At the DFT (PBE) level, TmErCo$_{12}$P$_7$ [#174] shows a formation energy of -0.8 eV per atom.